Simulation summary

crystal & case & method & remark & result \\
\hline
monoclinic zirconium dioxide & Sr_Zr defect, charge -1, spin 1/2, about C1 symmetry, nucleus: Zr with 7 O at 2.03 to 2.32 Å, 3.92 Å from the atom with the most spin & DD-PBE0 on HSE06 geometries & this charge is never the stable one; the isotropic part lacks core polarization & axial hyperfine parameter b of ⁹¹Zr (defined by A∥ = a + 2b) -3.89 MHz \\
non-crystalline SiO2 carrying 4.1 OH per nm² of surface & C atom (in C3H9OSi; bonded to 3 H and Si; one of 2 alike) of the adsorbed product of the step O-H* + SiMe3(OMe) → O-SiMe2(OMe)* + CH4, θ = 0.69 nm⁻² & r²SCAN ΔSCF on r²SCAN+rVV10 geometries & not checked against measurements; one small patch, and a learned potential made the glass; the surface is metastable, as it has a lower form; the product may have lower forms & carbon 1s core-level binding-energy shift relative to C bonded to 3 H and Si in gaseous Si(CH3)3OCH3 0.08 eV \\